Simulation summary

HSE06-D3//r2SCAN+rVV10 gives GaEt3 adsorbed on α-quartz SiO2(0001) with 9.7 geminal silanols per nm² (coverage 0.70 per nm², intact) (remark: the same calculation in r2SCAN+rVV10 missed its lab check) an adsorption energy (negative if bound) of -0.81 eV.